DFT results

ordered Cs1.5Li1.5As (R-3m) by r²SCAN -> hole effective mass m_h* harmonically averaged over directions 1.935 m0
YBS3 (C2/m), +1.5% biaxial strain in the (001) plane by r²SCAN+D3(BJ)-ATM -> theoretical E_gap 1.63 eV
Co2NiGe2 (R3m) by AM05 -> density of states within about 0.2 eV of the Fermi energy 0.496 states/eV per atom
MgCaRh2Ge2 (P4mm) by MS1 (remark: doubtful: it includes the strain energy of another functional's geometry) -> formation energy -0.69 eV per atom
Ta3W2Co (P4/mmm) by r²SCAN -> density 16.81 g cm⁻³, average distance from each atom to its closest neighbor 2.733 Å, length of lattice vector a 3.194 Å, cell parameter along the c axis 9.390 Å, average distance from the Co site to its 8 nearest neighbors 2.701 Å
SnPb5S2Te4 (Cm) by GGA-PBEsol -> V/N 30.5 A^3/atom
Sb2S2Se (R-3m), -2.25% biaxial strain in the (0001) plane by optB86b-vdW (remark: doubtful) -> energy relative to the unstrained structure 8.255 meV per atom
Ba2La4SO7 (R3m), +1.5% biaxial strain in the (0001) plane by r²SCAN+SOC -> energy relative to the unstrained structure 4.456 meV per atom, mean in-plane stress (negative in compression) 2.165 GPa
ScHf2N3 (P-3m1) by GGA-PBEsol -> density of states within about 0.2 eV of the Fermi energy 0.249 states/eV per atom, shear modulus (VRH average) 178.9 GPa, Young's modulus E in the Hill approximation 435.6 GPa, second-order elastic constant C11 489.6 GPa, second-order elastic constant C12 133.8 GPa, second-order elastic constant C13 150.9 GPa
BaSrAuP (F-43m) by MACE-MPA-0 (machine-learned potential) (remark: without LO-TO splitting) -> highest phonon wavenumber at q = 0 (without LO–TO splitting) 133 1/cm
In3Ga5P2As6 (R3m), +1.6% biaxial strain in the (0001) plane by GGA-PBEsol -> energy relative to the unstrained structure 5.091 meV per atom, mean in-plane stress (negative in compression) 2.063 GPa
SbLaO3 (R3m) by GGA-PBEsol -> formation energy -2.37 eV per atom